Computed values

single Ir adatom on a bare wurtzite ZnO (10-10) slab by r2SCAN+rVV10 (remark: the adatom is metastable, as it's lower once it enters or rearranges the surface) -> nearest O neighbor distance at the minimum-energy binding site 1.91 Å, height h at the preferred adsorption site, above the top atom of the clean surface 0.93 Å, Bader charge in the most favourable adsorption site 0.05 e, magnitude of the adatom's Hirshfeld magnetic moment (spin only) at the lowest-energy site 0.80 μ_B
a single Zn adatom on TiN(111), with a full layer of O in the places of the next N by r2SCAN+rVV10 (remark: an idealized termination) -> shortest distance to an O atom at the transition state of the lowest-barrier hop 3.24 Å, perpendicular height at the transition state for the most favourable hop, referenced to the clean surface's highest atom 2.78 Å, atoms-in-molecules (AIM) charge at the saddle point of the minimum-barrier hop 0.08 e, Hirshfeld spin moment (absolute value) of the diffusing adatom at the top of the lowest hopping barrier 0.00 μ_B